1. rock salt AlN with compensating vacancies on 2.08% of the cation sites and compensating vacancies on 2.08% of the N sites, stress-free, Al47N47 cell: HSE06 on r2SCAN+rVV10 geometries (remark: this method missed its lab check) calculated E_gap (counting any defect levels) 2.32 eV
2. polar orthorhombic (Pca21) ZrO2 with Y on 12.5% of the cation sites and compensating vacancies on 3.12% of the O sites, (001) film, in-plane biaxial strain +2%, a single quasi-random Zr28Y4O62 configuration: HSE06 on r2SCAN+rVV10 geometries (remark: not checked against measurements; a more distorted form of the stress-free polar phase is lower) calculated E_gap (counting any defect levels) 4.92 eV
3. ZnO (wurtzite), (0001) epitaxial film, in-plane biaxial strain +1%: G0W0@r2SCAN on r2SCAN+rVV10 geometries (remark: the same calculation in HSE06 missed its lab check; an electronic state is unsure) calculated E_gap 3.09 eV
4. rock salt AlN with Ga on 66.7% of the cation sites, stress-free, one quasi-random Ga32Al16N48 cell: HSE06 on r2SCAN+rVV10 geometries (remark: this method missed its lab check) calculated E_gap (counting any defect levels) 2.85 eV